Simulation summary

r2SCAN gives AlB₃O₆ in P6₃/m an average volume per atom of 10.4 Å3/atom.
r2SCAN predicts that the BaMg₂Bi₂ (100) surface in Pnma has a surface energy per unit area of 0.54 J m-2.
r2SCAN predicts that Ti₄Ir₃ in I4/mmm has an enthalpy of formation of -0.83 eV atom⁻¹.
HSE06 gives BaSrMg₄BiAs₃ in C2/m a computed E_gap of 1.30 eV.